Computed values

tetragonal intermetallic Zr2Fe (#140), V_Fe^0, 24-atom supercell, Fe-rich conditions
functional: r²SCAN
defect formation energy: 1.17 eV

orthorhombic Ga2AlNP2 (#44), V_N^0, supercell size: 30 atoms, reference: pure elements
functional: PBEsol
defect formation energy: 2.48 eV

rhombohedral Ga5Al2PAs6 (#160), P_i^0, supercell size: 42 atoms, reference: pure elements
functional: PBE
defect formation energy: 2.86 eV

monoclinic In6SbAs4P (#8), Sb_i^0, supercell size: 36 atoms, reference: pure elements
functional: PBE
remark: doubtful: it includes the strain energy of another functional's geometry
defect formation energy: 3.15 eV

tetragonal Ge2SiC (#115), C_Si^0, supercell size: 32 atoms, reference: pure elements
functional: PBEsol
defect formation energy: 0.59 eV

monoclinic Al2Ga2PAs3 (#6), V_Al^0 (next to 4 As), supercell size: 32 atoms, reference: pure elements
functional: PBEsol
remark: doubtful
defect formation energy: 3.87 eV

ScZnSi (P-6m2), neutral Zn interstitial, 36-atom cell, from the pure elements
functional: PBE
remark: doubtful
defect formation energy: 1.80 eV

cubic intermetallic MnZn (#221), Mn_Zn^0, 32-atom supercell, Mn-rich conditions
functional: PBEsol
defect formation energy: 0.67 eV

MgZn4O5 (I-4), neutral Zn vacancy, 30-atom cell, from the pure elements
functional: PBEsol
defect formation energy: 5.76 eV

orthorhombic lithium bismuth oxide (LiBiO2) (#25), V_O^0 (next to 2 Li), 32-atom supercell, +4.5% in-plane biaxial strain, (100)-oriented in the ordered crystal's frame, pure-element reservoirs
functional: PBEsol+D3(BJ)
remark: doubtful: it includes the strain energy of another functional's geometry
defect formation energy: 4.11 eV

half-Heusler CdCuSb, Cd_Cu^0, supercell size: 24 atoms, reference: pure elements
functional: PBE
defect formation energy: 0.65 eV

trigonal W4S5Se3 (#156), V_S^0 (site 1 of 5), supercell size: 36 atoms, reference: pure elements
functional: PBE
remark: doubtful: it includes the strain energy of another functional's geometry
defect formation energy: 3.04 eV

WSeTe, Se_Te^0 in a sheet, in-plane strain εxx = εyy = +1.2%, 36 atoms per cell, elemental reference states
functional: MACE-MPA-0 (machine-learned potential)
defect formation energy: -1.23 eV

orthorhombic intermetallic PdZnAl4 (#23), V_Pd^0, -1.2% biaxial (100) strain, 24-atom supercell, elemental reference states
functional: MACE-MPA-0 (machine-learned potential)
defect formation energy: 2.21 eV

trigonal W2Se3Te (#156), V_W^0 (next to 6 Se), supercell size: 24 atoms, reference: pure elements
functional: PET-OMat-S+D3(BJ) (machine-learned potential)
defect formation energy: 4.32 eV

tetragonal barium zirconium tin oxide (Ba2ZrSnO6) (#123), V_O^0 (next to 2 Zr), supercell size: 30 atoms, reference: pure elements
functional: PBE
remark: doubtful: it includes the strain energy of another functional's geometry
defect formation energy: 6.34 eV

monoclinic Ge3Si7 (#8), V_Si^0 (site 3 of 7), 30-atom supercell, Si-rich conditions
functional: PBE
defect formation energy: 3.41 eV

orthorhombic BN (#36), B_N^0, (10-10) biaxial strain ε = -3%, 32-atom cell, N-rich limit
functional: PBE
remark: doubtful: it includes the strain energy of another functional's geometry
defect formation energy: 10.15 eV

indium gallium selenide (In5GaSe6), Ga_Se^0 (site 5 of 6) in a sheet, supercell size: 36 atoms, reference: pure elements
functional: r²SCAN
defect formation energy: 3.31 eV

rhombohedral AlBSb2 (#160), V_Al^0, supercell size: 28 atoms, reference: pure elements
functional: PBE
remark: doubtful: it includes the strain energy of another functional's geometry
defect formation energy: 0.48 eV

trigonal HfSn2S5Se (#156), S_Se^0, supercell size: 36 atoms, reference: pure elements
functional: r2SCAN+D3(BJ)
defect formation energy: -0.33 eV

monoclinic gallium aluminum antimonide (GaAl4Sb5) (#8), V_Al^0 (site 1 of 4), supercell size: 30 atoms, reference: pure elements
functional: LDA
remark: doubtful: it includes the strain energy of another functional's geometry
defect formation energy: 2.97 eV

InAl5N6 (Cm), neutral Al vacancy (site 1 of 5), 36-atom cell, from the pure elements
functional: PBEsol
defect formation energy: 9.29 eV

hexagonal MoSeTe (#187), Mo_i^0, -0.75% biaxial (0001) strain, 24-atom supercell, elemental reference states
functional: LAK
remark: doubtful: it includes the strain energy of another functional's geometry
defect formation energy: 3.71 eV